a-In–Ga–Zn–O with cation ratio In:Ga:Zn = 1:4:1, Ga atom (with a share of the trapped electrons; neighbours O at 1.86, 1.86 and 1.95 Å; nearest metal In at 2.59 Å; 3.9 Å from the defect) at interstitial H (charge -1; as a hydroxyl; nearest metals Ga at 2.5 Å, Zn at 2.5 Å, Ga at 2.5 Å, Ga at 2.5 Å and Ga at 2.7 Å) by r2SCAN (remark: not checked against measurements; a learned potential made the glass; metals trap two of the electrons, and in HSE06 such forms are almost never as stable as charge +1; includes a lasting rearrangement of the glass; without the cell's charged background, about 0.2 eV higher per unit of positive charge; with the core hole its sign may differ) -> initial-state ΔBE(Ga 1s) vs. the Ga mean in the defect-free film 0.25 eV, Ga 1s binding energy shift in the initial-state approximation, relative to the same atom without the defect 0.45 eV
Ga2O3 with an amorphous structure, Ga atom (neighbours O at 1.83, 1.85, 1.86, 1.93 and 2.31 Å; nearest metal Ga at 2.94 Å; 1.93 Å from the defect) at an O vacancy (charge +2; the missing O was bonded to 3 Ga; nearest metals Ga at 1.9 Å, Ga at 2.2 Å, Ga at 2.9 Å, Ga at 3.0 Å and Ga at 3.2 Å) by r2SCAN (remark: not checked against measurements; a learned potential made the glass; includes a lasting rearrangement of the glass; without the cell's charged background, about 0.2 eV higher per unit of positive charge; with the core hole its sign may differ) -> initial-state ΔBE(Ga 1s) vs. the Ga mean in the defect-free film 0.49 eV, Ga 1s binding energy shift in the initial-state approximation, relative to the same atom without the defect 0.65 eV
amorphous InGaO_x (In/Ga = 1/5), Ga atom (bonded to 5 O; 3.78 Å from the defect) at an O vacancy holding two H (charge +2; as one H on metal and a hydroxyl; the missing O was bonded to 3 Ga; nearest metals Ga at 1.9 Å, Ga at 1.9 Å, Ga at 3.1 Å, Ga at 3.8 Å and Ga at 3.9 Å) by r2SCAN (remark: not checked against measurements; a learned potential made the glass; without the cell's charged background, about 0.2 eV higher per unit of positive charge; with the core hole its sign may differ) -> initial-state ΔBE(Ga 1s) vs. the Ga mean in the defect-free film 0.27 eV, Ga 1s binding energy shift in the initial-state approximation, relative to the same atom without the defect -0.01 eV
amorphous In-Ga-Zn oxide (In:Ga:Zn = 1:2:1), Ga atom (bonded to 4 O; 3.20 Å from the defect) at an O vacancy with one H 3.3 Å away (charge -1; as H on metal; the missing O was bonded to 2 Ga and 1 Zn; the metals nearest to the vacant site are In at 1.5 Å, Ga at 1.8 Å, Zn at 2.1 Å, In at 3.2 Å and Ga at 3.3 Å) by r2SCAN (remark: not checked against measurements; a learned potential made the glass; metals trap two of the electrons, and in HSE06 such forms are almost never as stable as charge +1; without the cell's charged background, about 0.2 eV higher per unit of positive charge; with the core hole its sign may differ) -> initial-state ΔBE(Ga 1s) vs. the Ga mean in the defect-free film 0.11 eV, Ga 1s binding energy shift in the initial-state approximation, relative to the same atom without the defect 0.04 eV
amorphous GaZnO_x (Ga/Zn = 5/1), Ga atom (bonded to 4 O; 1.74 Å from the defect) at an O vacancy holding two H (charge 0; as two H on metals; the missing O was bonded to 3 Ga; nearest metals Ga at 1.7 Å, Ga at 1.9 Å, Ga at 2.0 Å, Ga at 3.2 Å and Zn at 3.2 Å) by r2SCAN (remark: not checked against measurements; a learned potential made the glass; includes a lasting rearrangement of the glass; with the core hole its sign may differ) -> initial-state ΔBE(Ga 1s) vs. the Ga mean in the defect-free film 0.50 eV, Ga 1s binding energy shift in the initial-state approximation, relative to the same atom without the defect 0.68 eV
a-In–Ga–Zn–O with cation ratio In:Ga:Zn = 3:1:2, Ga atom (bonded to 4 O; 3.07 Å from the defect) at an O vacancy holding two H (charge 0; as two H on metals; the missing O was bonded to 2 In, 1 Ga and 1 Zn; nearest metals In at 2.0 Å, In at 2.2 Å, Ga at 2.3 Å, Zn at 2.8 Å and Ga at 3.3 Å) by r2SCAN (remark: not checked against measurements; a learned potential made the glass; includes a lasting rearrangement of the glass; with the core hole its sign may differ) -> initial-state ΔBE(Ga 1s) vs. the Ga mean in the defect-free film 0.35 eV, Ga 1s binding energy shift in the initial-state approximation, relative to the same atom without the defect -0.01 eV
amorphous In-Ga-Zn oxide (In:Ga:Zn = 2:3:1), Ga atom (bonded to 5 O; to 6 O without the defect; 3.97 Å from the defect) at an O vacancy (charge +2; the missing O was bonded to 3 In and 1 Ga; nearest metals In at 2.4 Å, In at 2.4 Å, In at 2.5 Å, Ga at 2.6 Å and Ga at 2.6 Å) by r2SCAN (remark: not checked against measurements; a learned potential made the glass; includes a lasting rearrangement of the glass; without the cell's charged background, about 0.2 eV higher per unit of positive charge; with the core hole its sign may differ) -> initial-state ΔBE(Ga 1s) vs. the Ga mean in the defect-free film -0.04 eV, Ga 1s binding energy shift in the initial-state approximation, relative to the same atom without the defect 0.11 eV
amorphous InGaO_x (In/Ga = 1/2), Ga atom (bonded to 4 O and 1 H; to 4 O without the defect; 1.78 Å from the defect) at interstitial H (charge -1; as H on metal; nearest metals Ga at 1.6 Å, Ga at 1.8 Å, Ga at 2.9 Å, Ga at 3.1 Å and In at 3.2 Å) by r2SCAN (remark: not checked against measurements; a learned potential made the glass; usually not the lowest form at this charge; includes a lasting rearrangement of the glass; without the cell's charged background, about 0.2 eV higher per unit of positive charge; with the core hole its sign may differ) -> initial-state ΔBE(Ga 1s) vs. the Ga mean in the defect-free film 0.26 eV, Ga 1s binding energy shift in the initial-state approximation, relative to the same atom without the defect -0.21 eV
amorphous GaZnO_x (Ga/Zn = 1/1), Ga atom (bonded to 4 O; 2.84 Å from the defect) at an O vacancy holding one H (charge +1; as H on metal; the missing O was bonded to 1 Ga and 2 Zn; nearest metals Zn at 1.6 Å, Zn at 1.9 Å, Ga at 2.8 Å, Ga at 3.2 Å and Ga at 3.4 Å) by r2SCAN (remark: not checked against measurements; a learned potential made the glass; includes a lasting rearrangement of the glass; without the cell's charged background, about 0.2 eV higher per unit of positive charge; with the core hole its sign may differ) -> initial-state ΔBE(Ga 1s) vs. the Ga mean in the defect-free film 0.56 eV, Ga 1s binding energy shift in the initial-state approximation, relative to the same atom without the defect 0.38 eV
a-In–Ga–Zn–O with cation ratio In:Ga:Zn = 3:2:1, Ga atom (bonded to 4 O; 3.45 Å from the defect) at an O vacancy holding one H (charge -1; as H on metal; the missing O was bonded to 1 In and 2 Ga; nearest metals Ga at 1.8 Å, In at 2.4 Å, Ga at 2.8 Å, In at 3.4 Å and Ga at 3.5 Å) by r2SCAN (remark: not checked against measurements; a learned potential made the glass; it may ionize in a larger cell; metals trap two of the electrons, and in HSE06 such forms are almost never as stable as charge +1; without the cell's charged background, about 0.2 eV higher per unit of positive charge; with the core hole its sign may differ) -> initial-state ΔBE(Ga 1s) vs. the Ga mean in the defect-free film 0.00 eV, Ga 1s binding energy shift in the initial-state approximation, relative to the same atom without the defect 0.04 eV
a-In–Ga–Zn–O with cation ratio In:Ga:Zn = 1:3:6, Ga atom (bonded to 4 O; 3.38 Å from the defect) at interstitial H (charge -1; as H on metal; nearest metals Zn at 1.6 Å, In at 2.2 Å, Zn at 2.6 Å, Ga at 2.7 Å and Ga at 3.1 Å) by r2SCAN (remark: not checked against measurements; a learned potential made the glass; usually not the lowest form at this charge; includes a lasting rearrangement of the glass; without the cell's charged background, about 0.2 eV higher per unit of positive charge; with the core hole its sign may differ) -> initial-state ΔBE(Ga 1s) vs. the Ga mean in the defect-free film -0.29 eV, Ga 1s binding energy shift in the initial-state approximation, relative to the same atom without the defect -0.07 eV
a-InGaZnO4 (cooling rate 3 K/ps), Ga atom (with a share of the trapped electrons; neighbours O at 1.88, 1.89 and 1.92 Å; nearest metal Ga at 2.60 Å; 1.68 Å from the defect) at an O vacancy with one H 3.7 Å away (charge -1; as H on metal; the missing O was bonded to 1 In, 1 Ga and 2 Zn; the metals nearest to the vacant site are Ga at 1.2 Å, Ga at 1.7 Å, Ga at 2.8 Å, Zn at 3.0 Å and In at 3.3 Å) by r2SCAN (remark: not checked against measurements; a learned potential made the glass; it may ionize in a larger cell; metals trap two of the electrons, and in HSE06 such forms are almost never as stable as charge +1; without the cell's charged background, about 0.2 eV higher per unit of positive charge; with the core hole its sign may differ) -> initial-state ΔBE(Ga 1s) vs. the Ga mean in the defect-free film -0.37 eV, Ga 1s binding energy shift in the initial-state approximation, relative to the same atom without the defect -0.21 eV
amorphous InGaO_x (In/Ga = 1/1), Ga atom (with a share of the trapped electrons; neighbours O at 1.89, 1.91, 2.06 and 2.08 Å; nearest metal In at 2.75 Å; 1.75 Å from the defect) at an O vacancy (charge 0; the missing O was bonded to 1 In and 2 Ga; nearest metals In at 1.5 Å, Ga at 1.8 Å, Ga at 2.5 Å, Ga at 3.0 Å and Ga at 3.6 Å) by r2SCAN (remark: not checked against measurements; a learned potential made the glass; with the core hole its sign may differ) -> initial-state ΔBE(Ga 1s) vs. the Ga mean in the defect-free film 0.27 eV, Ga 1s binding energy shift in the initial-state approximation, relative to the same atom without the defect 0.34 eV
amorphous In-Ga-Zn oxide (In:Ga:Zn = 2:1:3), Ga atom (bonded to 4 O; 2.75 Å from the defect) at an O vacancy holding two H (charge 0; as two H on metals; the missing O was bonded to 3 In and 1 Zn; nearest metals In at 2.0 Å, In at 2.1 Å, Zn at 2.5 Å, In at 2.6 Å and Zn at 3.2 Å) by r2SCAN (remark: not checked against measurements; a learned potential made the glass; with the core hole its sign may differ) -> initial-state ΔBE(Ga 1s) vs. the Ga mean in the defect-free film -0.06 eV, Ga 1s binding energy shift in the initial-state approximation, relative to the same atom without the defect 0.05 eV
amorphous GaZnO_x (Ga/Zn = 1/2), Ga atom (bonded to 4 O; 3.30 Å from the defect) at interstitial H (charge -1; as H on metal; nearest metals Zn at 1.7 Å, Zn at 1.8 Å, Zn at 1.9 Å, Zn at 2.6 Å and Zn at 3.3 Å) by r2SCAN (remark: not checked against measurements; a learned potential made the glass; usually not the lowest form at this charge; without the cell's charged background, about 0.2 eV higher per unit of positive charge; with the core hole its sign may differ) -> initial-state ΔBE(Ga 1s) vs. the Ga mean in the defect-free film -0.33 eV, Ga 1s binding energy shift in the initial-state approximation, relative to the same atom without the defect -0.01 eV
amorphous GaZnO_x (Ga/Zn = 2/1), Ga atom (bonded to 4 O; 2.95 Å from the defect) at an O vacancy holding one H (charge -1; as H on metal; the missing O was bonded to 2 Ga and 1 Zn; nearest metals Ga at 1.4 Å, Zn at 1.8 Å, Ga at 2.2 Å, Ga at 3.1 Å and Ga at 3.2 Å) by r2SCAN (remark: not checked against measurements; a learned potential made the glass; metals trap two of the electrons; without the cell's charged background, about 0.2 eV higher per unit of positive charge; with the core hole its sign may differ) -> initial-state ΔBE(Ga 1s) vs. the Ga mean in the defect-free film -0.04 eV, Ga 1s binding energy shift in the initial-state approximation, relative to the same atom without the defect 0.07 eV